Sc2ZnGa (P4/mmm) by r²SCAN => V/N 18.5 Å3/atom